Simulation summary

## V2W2IrPt3 (I-4m2), (116) surface
r2SCAN results
work function Φ: 4.78 eV